Simulation summary

| compound | symmetry | case | theory | remark | substitution energy [eV] |
|---|---|---|---|---|---|
| In3PAsSb | Pm | Si substituting for As (site 1 of 2), 1 in 4 | DFT-HSE06 | doubtful: it includes the strain energy of another functional's geometry | 1.70 |
| titanium molybdenum germanide (TiMoGe4) | C2/m | substitutional zirconium on the titanium site, 1 of 6 replaced | DFT-r2SCAN | - | -0.06 |
| B2Cu2O6Sr | I4/mcm | substitutional scandium on the strontium site, 1 of 4 replaced | DFT-PBEsol | not the ground state | 0.02 |
| La2InSi2 | P4/mbm | Bi substituting for Si, 1 in 12 | DFT-HSE06 | - | 0.33 |
| AsFe2PSr | I4mm | substitutional gallium on the arsenic site, 1 of 5 replaced | PET-OMat-S (machine-learned potential) | - | 1.17 |
| indium hafnium selenide (In2HfSe3) | P2_1/m | substitutional lead on the indium site (6-fold site), 1 of 8 replaced | PET-MAD-S 1.6 (machine-learned potential) | doubtful: it includes the strain energy of another functional's geometry | 0.36 |
| barium zirconium rhodium oxide (Ba2ZrRhO6) | Fm-3m | substitutional niobium on the zirconium site, 1 of 4 replaced | DFT-PBEsol | doubtful | 0.81 |
| Y2C3N6 | P-1 | Au substituting for Y, 1 in 6 | SG4 | - | 9.25 |
| dimagnesium silicate | Fd-3m | substitutional platinum on the silicon site, 1 of 8 replaced | DFT-r2SCAN | - | 11.20 |
| full-Heusler AlCo2Mn | - | substitutional gold on the cobalt site, 1 of 16 replaced | DFT-r2SCAN | - | -0.08 |
| A15 Mo3Sn | Pm-3n | Hf substituting for Mo, 1 in 24 | r2SCAN+SOC | - | -0.74 |
| Au-Cu-In compound AuCu2In | I-4m2 | substitutional platinum on the gold site, 1 of 9 replaced | SG4 | doubtful: it includes the strain energy of another functional's geometry | -0.55 |
| yttrium rhodium silicide (YRh4Si2) | P4_2/mnm | substitutional aluminum on the silicon site, 1 of 8 replaced | DFT-PBEsol | - | 0.85 |
| Mg-Sc-Ni compound MgScNi4 | F-43m | substitutional cobalt on the nickel site, 1 of 16 replaced | DFT-HSE06 | doubtful: it includes the strain energy of another functional's geometry | -0.41 |
| As2In4NP | Pm | substitutional zinc on the indium site (site 1 of 4), 1 of 16 replaced | DFT-HSE06 | - | 0.57 |
| cubic columbium carbide | - | substitutional aluminum on the niobium site, 1 of 27 replaced | PET-OMAD-S (machine-learned potential) | - | 1.77 |